Simulation summary

rock-salt BaO supercell with 2 of its 16 Ba atoms replaced by Mg, one special quasirandom structure, stress-free
functional: r2SCAN+rVV10
remark: not checked against measurements
energy referenced to 0.875 BaO and 0.125 MgO in the rock-salt structure: 205.2 meV per formula unit